{"formula": "w-AlN", "case": "P_N, charge +3, spin 1/2, about C1 symmetry, nucleus: Al with 4 N at 1.87 to 1.91 Å, 4.98 Å from the atom with the most spin", "xc": "HSE06 hybrid DFT", "remark": "a lower, rearranged state exists; the isotropic part lacks core polarization", "principal ²⁷Al hyperfine value (smallest in size) [MHz]": 6.36, "principal ²⁷Al hyperfine value (middle in size) [MHz]": 6.43, "principal ²⁷Al hyperfine value (largest in size) [MHz]": 12.3}